At the PET-OMat-S (machine-learned potential) level, an Al atom occupying a Zn lattice site (AlZn) (site 2 of 6) in Zn₆S₅Te (P3m1) (site fraction 1/18) shows a substitution energy of 0.4 eV.
According to PBE, a Mo atom occupying a Rh lattice site (MoRh) in RhLiF₆ (R3̄) (site fraction 1/4) (remark: doubtful) has a substitution energy of -7.4 eV.
According to PET-OMAD-S (machine-learned potential), Hf substituting for Zr in a sheet of TiZrNTe2 (1 in 7) has a substitution energy of 0.2 eV.
According to r2SCAN, a Ti atom occupying a vanadium lattice site (Ti_V) in VTaO₅ (Pnma) (site fraction 1/4) has a substitution energy of 0.8 eV.
According to vdW-DF-C09, a N atom occupying an O lattice site (NO) in AgYO₂ (P6₃/mmc) (site fraction 1/16) (remark: doubtful: it includes the strain energy of another functional's geometry) has a substitution energy of 4.8 eV.
According to rev-vdW-DF2, a vanadium atom occupying a W lattice site in MoWSe₂Te₂ (P3m1) (site fraction 1/4) has a substitution energy of -0.6 eV.
According to PET-OMat-S (machine-learned potential), a La atom occupying a Ba lattice site (LaBa) in barium dihydride (Pnma) (site fraction 1/8) has a substitution energy of 0.1 eV.
At the PBE level, a Li atom occupying a Na lattice site (LiNa) in Mo₃NaSe₃ (P6₃/m) (site fraction 1/4) shows a substitution energy of 0.3 eV.
According to LDA, Al substituting for Sc (site 1 of 2) in Sc3In2N5 (Immm) (1 in 9) has a substitution energy of 2.2 eV.
At the r2SCAN level, a Se atom occupying a Te lattice site (SeTe) in maslovite (BiPtTe) (site fraction 1/8) shows a substitution energy of 0.0 eV.
According to SCAN, a Bi atom occupying a Te lattice site (BiTe) in cubic ruthenium ditelluride (site fraction 1/16) (remark: doubtful: it includes the strain energy of another functional's geometry) has a substitution energy of 1.4 eV.
According to revPBE+D3(BJ), Cd substituting for Al (next to 4 As) in Al2PAs (R3m) (1 in 16) (remark: doubtful: it includes the strain energy of another functional's geometry) has a substitution energy of 1.7 eV.
According to SCAN, a P atom occupying a N lattice site (PN) (next to 3 Hf and 3 Zr) in Zr₂HfCN₂ (P3m1) (site fraction 1/8) (remark: doubtful: it includes the strain energy of another functional's geometry) has a substitution energy of 3.1 eV.
At the MACE-MPA-0 (machine-learned potential) level, O substituting for N in Ta2N (P-3m1) (1 in 9) shows a substitution energy of -0.8 eV.
According to r2SCAN, an Ag atom occupying a Cd lattice site (AgCd) in Zn₇CdS₈ (P3m1) (site fraction 1/4) has a substitution energy of 1.9 eV.
At the MACE-MPA-0 (machine-learned potential) level, a Ga atom occupying an Au lattice site (GaAu) in L12 Ag₃Au (Pm3̄m) (site fraction 1/8) shows a substitution energy of 0.1 eV.